Computed values

* ordered Mg0.5Zn0.5O (space group No. 26), magnesium-site barium, alloy with an ordered atomic arrangement: DD-RSH-CAM (remark: the host's gap may be too wide) transition level above valence band (+2/+1) 0.31 eV, transition level below conduction band (+2/+1) 5.42 eV, transition level above valence band (+1/0) 1.73 eV, transition level below conduction band (+1/0) 4.01 eV
* amorphous In-Zn-O with In:Zn = 5:1, O atom (bonded to 3 In and 1 Zn; 3.72 Å from the defect) at interstitial H (charge -1; as a hydroxyl; nearest metals Zn at 2.4 Å, Zn at 2.4 Å, Zn at 2.5 Å, In at 2.5 Å and In at 3.1 Å): DFT (r2SCAN) (remark: such values missed their lab check; a learned potential made the glass; metals trap two of the electrons, and in HSE06 such forms are almost never as stable as charge +1; includes a lasting rearrangement of the glass) quadrupole coupling C_Q of ¹⁷O 2.01 MHz, field-gradient asymmetry η 0.32
* surface reaction CH3N(ads) → CH3(ads) + N(ads) on ScSi(010) with mixed Sc/Si termination (c < a < b): harmonic transition-state theory on rev-vdW-DF2 (remark: this method missed its lab check on barriers) log10 of the forward rate constant in s⁻¹ (200 °C) -1.3, log10 of the forward rate constant in s⁻¹ (300 °C) 1.4, log10 of the forward rate constant in s⁻¹ (400 °C) 3.2, log10 of the backward rate constant in s⁻¹ (300 °C, per site at unit coverages) -4.1
* NH3-assisted hydrolysis of the Si–H bond in Si(OH)3-H in aqueous solution, with 3 extra explicit water molecules and 1 M etchant, via an associative route other than the lowest route identified: PBE0-D3(BJ)/SMD//B3LYP-D4 (remark: this method missed its lab check) Gibbs energy barrier at 25 °C (largest rise from the reactants or any minimum reached first) 73.7 kJ/mol